When Ba16Cu15InO24 (Cm) is calculated with r2SCANh, the theoretical band gap in the presence of spin-orbit coupling is 1.65 eV, the ρ is 5.07 g/cc and the energy relative to competing phases is 77 meV atom⁻¹.